In3Al3P5As [Cm] was studied in HISS (remark: doubtful), where its electron band mass equals 0.31 m0.
Within r²SCAN, In₂SeCl₄ [I4/mmm] (remark: doubtful) is found to have an electron band mass of 0.88 m0.
Within r2SCAN+D3(BJ)-ATM, AgKBr₂ [P4/nmm] is found to have an electron band mass of 0.31 m0.
Within GGA-PBEsol, GaInMg₃O₆ [R3m] is found to have an electron band mass of 0.29 m0.
Within mBJ, NaIrTe2 [R3m] is found to have an electron band mass of 0.31 m0.
Rb₂KF₃ [I4/mmm] was studied in r²SCAN, where its electron band mass equals 0.66 m0.
Within TASK, MgRbN₃O₆ [R3] (remark: doubtful) is found to have an electron band mass of 4.60 m0.
Na4GaCl5 [C2/m] was studied in GGA-PBEsol (remark: doubtful), where its electron band mass equals 1.28 m0.
Within r²SCAN, Hf₂GeN₄ [I4̄2d] is found to have an electron band mass of 0.55 m0.
Within r²SCAN, Cd₅MgS₄TeSe [Cm] is found to have an electron band mass of 0.16 m0.
PbSrO₃ [R3̄] was studied in HISS+SOC, where its electron band mass equals 0.40 m0.
KFrF₂ [R3̄m] was studied in GGA-PBEsol, where its electron band mass equals 0.38 m0.
Within r²SCAN, ordered ZnHf₀.₅Ti₀.₅O₃ [R3] (remark: doubtful) is found to have an electron band mass of 3.39 m0.
ordered Ra₂SrSe₁.₅S₁.₅ [C2] was studied in LMBJ (remark: doubtful), where its electron band mass equals 0.50 m0.
Mg2ZnCdS4 [I-4] was studied in GGA-PBEsol, where its electron band mass equals 0.21 m0.
Within rev-vdW-DF2, Au₂BaSiSe₂Te₂ [C2] (remark: doubtful) is found to have an electron band mass of 0.46 m0.
Within r2SCAN+D4, Li₄KNBr₂ [R3̄m] is found to have an electron band mass of 0.40 m0.
Within optB88-vdW, Li2LuBiTe4 [P2/m] (remark: doubtful) is found to have an electron band mass of 0.24 m0.
Within GGA-PBEsol, AgScSe₂ [P3m1] is found to have an electron band mass of 0.77 m0.
PdSr₂H₄ [I4/mmm] was studied in TASK, where its electron band mass equals 0.45 m0.
Within r2SCAN+rVV10, FrRuF6 [R-3m] (remark: doubtful) is found to have an electron band mass of 4.90 m0.
Within r²SCAN, NaRhTe2 [P-3m1] is found to have an electron band mass of 0.23 m0.
Within mTASK, InGaBAlAs₄ [Pm] is found to have an electron band mass of 0.08 m0.
Rb₂H₂SSe [Pm] was studied in GGA-PBEsol, where its electron band mass equals 0.35 m0.
Within TPSS, ordered Ba₀.₂₅Sr₀.₅Ca₀.₂₅O [Cmmm] is found to have an electron band mass of 0.54 m0.
ordered Li₃As₀.₅Sb₀.₅ [P6̄m2] was studied in GGA-PBEsol, where its electron band mass equals 0.28 m0.
Al₆InP₄Sb₃ [Cm] was studied in r²SCAN, where its electron band mass equals 0.35 m0.
Within GGA-PBEsol, In4SOTe4 [Imm2] is found to have an electron band mass of 0.18 m0.
TaSn₂ScO₆ [Amm2] was studied in MS1, where its electron band mass equals 0.40 m0.
ZnScGaSeS2Te [P1] was studied in GGA-PBEsol, where its electron band mass equals 0.88 m0.
Within rMGGAC, Ca₂AsN₃ [Cmc2₁] is found to have an electron band mass of 0.89 m0.
Within LDA, Al₅InAs₆ [C222] (remark: doubtful) is found to have an electron band mass of 0.38 m0.